Calculated properties

Calculations on the reaction O-H* + Ru(cymene)(chd) → O-Ru(chd)(cymene·H)* (Ru(cymene)(chd) = (1,3-cyclohexadiene)(p-cymene)ruthenium) at a full inhibitor layer of (dimethylamino)trimethylsilane (bound by SiMe3(NMe2) + H* → SiC3H9* + C2H7N; 0.7 per nm²) on methylated amorphous SiO2 (a model of SiOCH), with 2.8 Si-CH3 and 1.4 OH per nm² (1.45 nm² cell) with optB88-vdW//r2SCAN+rVV10 (remark: not checked against measurements; one patch of a glass that a learned potential made; the slab may have a lower form) yield a reaction energy with the products still adsorbed, referenced to the separated reactants of 0.11 eV.

Calculations on formation of cyclo[C(CHC)CCCHCH]* and H* from cyclo[C(CHC)CCHCHCH]* on the Ru(0001) facet with RPBE//rev-vdW-DF2 (remark: not checked against measurements) yield a ΔrE for separately adsorbed species of 0.06 eV.

Calculations on the reaction MoO2Br2* → MoOBr2* + O* on Mo(110) precovered with 8.0 O per nm² (1.12 nm² cell) with rev-vdW-DF2 (remark: this method puts whole depositions too far uphill; the layer rearranges into a higher form than its reference, and a lower one may exist; it may split as it lands) yield a ΔrE for separately adsorbed species of 0.08 eV.

Calculations on CHC(a) → C2(a) + H(a) on the Rh(211) facet with r2SCAN+rVV10//rev-vdW-DF2 (remark: not checked against measurements; the slab's lower magnetic state isn't used) yield a ΔrE for separately adsorbed species of 0.32 eV.

With r2SCAN+rVV10//rev-vdW-DF2, we obtain for the reaction Ni(CH3CH(CH3)NC(CH3)NC(CH3)CH3)* → Ni* + CH3CH(CH3)NC(CH3)NC(CH3)CH3* on Al/Ni-terminated NiAl(110) (remark: this method puts whole depositions too far uphill) a ΔrE for separately adsorbed species of 0.38 eV.

With RPBE//rev-vdW-DF2, we obtain for BF3(a) → BF2(a) + F(a) on the Ir(211) facet (remark: not checked against measurements) a ΔrE for separately adsorbed species of 0.24 eV.

With optB88-vdW//rev-vdW-DF2, we obtain for the dissociation of adsorbed SiIN(CH3)2 to adsorbed N(CH3)2 and SiI on Si-terminated TiSi(210) (lattice constants b < c < a) (remark: not checked against measurements) a ΔrE for separately adsorbed species of 0.61 eV.

With r2SCAN+rVV10, we obtain for the reaction O-H* + Ru(EtCp)(NC4H4) → O-Ru(EtCp)* + pyrrole (Ru(EtCp)(NC4H4) = (ethylcyclopentadienyl)(pyrrolyl)ruthenium) on TiN(111) surface with a full O monolayer at bulk-continuation N sites, one in three O present as O-H (0.93 nm² surface unit cell) (remark: not checked against measurements) a ΔEr for non-interacting reactants going to non-interacting products of -0.16 eV.